[PET-OMat-S (machine-learned potential)] Li2Na2SeTe (space group P4mm, no. 99) (remark: without LO-TO splitting): highest zone-center phonon frequency = 360 cm⁻¹